non-crystalline Al2O3 with an areal fluorine density of 7.2 atoms nm⁻², reaction Ru(tmm)(CO)3 → Ru(tmm)(CO)2* + CO (Ru(tmm)(CO)3 = tricarbonyl(trimethylenemethane)ruthenium) at a full inhibitor layer of aniline (bound by aniline → aniline*; 0.9 per nm²), 1.11 nm² surface unit cell
functional: r2SCAN+rVV10
remark: an unconfirmed saddle; one patch of a glass that a learned potential made; the slab has a lower form
QTAIM charge of the reacting F atom at the transition state: -0.90 e
QTAIM charge of the reacting Ru atom at the transition state: 0.88 e
QTAIM charge of the reacting C atom at the transition state: 1.15 e

bare tungsten(110), reaction WF6 → WF5* + F* at a full inhibitor layer of aniline (bound by aniline → C6H6N* + ½ H2; 2.7 per nm²), less one molecule per cell,, 1.48 nm² surface unit cell
functional: r2SCAN+rVV10
QTAIM charge of the reacting F atom at the transition state: -0.74 e

non-crystalline HfO2 with an areal fluorine density of 6.7 atoms nm⁻², reaction Mo(CO)6 → Mo(CO)5* + CO, 1.19 nm² surface unit cell
functional: r2SCAN+rVV10
remark: one patch of a glass that a learned potential made; the slab has a lower form
QTAIM charge of the reacting F atom at the transition state: -0.79 e
QTAIM charge of the reacting Mo atom at the transition state: 1.45 e
QTAIM charge of the reacting C atom at the transition state: 1.03 e

bare molybdenum(110), reaction MoF6 → MoF4* + F* + F* at a full inhibitor layer of acetylacetone (enol) (bound by Hacac → C5H7O2* + ½ H2; 3.3 per nm²), 1.54 nm² surface unit cell
functional: r2SCAN+rVV10
remark: the inhibitors move aside, over an unknown barrier
QTAIM charge of the reacting F atom at the transition state: -0.72 e